First-principles data

Crystal & Symmetry & System & Theory & Longitudinal modulus, as AMSET was given it [GPa] \\
\hline
Ag3Ge2Si3P6 & I-43m & temperature: 900, bands: hse06, carriers: holes, doping: 19 & strained cells' stresses (r2SCAN) & 139 \\
disilicon carbide & P4$_{2}$/ncm & temperature: 900, bands: hse06, carriers: holes, doping: 19 & strained cells' stresses (r2SCAN) & 293 \\
Sr$_{6}$GeN$_{2}$Se & Pmn2$_{1}$ & temperature: 600, bands: hse06, carriers: holes, doping: 19 & strained cells' stresses (r2SCAN) & 90 \\
MgCd2Sb6 & I4122 & temperature: 600, bands: hse06, carriers: holes, doping: 19 & strained cells' stresses (r2SCAN+rVV10) & 56 \\
zinc gold indium telluride (Zn$_{2}$AuInTe$_{4}$) & I-42m & temperature: 600, bands: hse06, carriers: holes, doping: 19 & strained cells' stresses (r2SCAN) & 76 \\
gallium monoxide & Pbca & temperature: 300, bands: hse06, carriers: electrons, doping: 19 & strained cells' stresses (r2SCAN) & 148 \\
KTlIn2Se4 & I422 & temperature: 600, bands: hse06, carriers: electrons, doping: 19 & strained cells' stresses (r2SCAN+rVV10) & 52 \\
Bi$_{8}$Sn$_{2}$CuRh$_{9}$Zr$_{10}$ & P-4 & temperature: 900, bands: hse06, carriers: electrons, doping: 19 & strained cells' stresses (r2SCAN) & 207 \\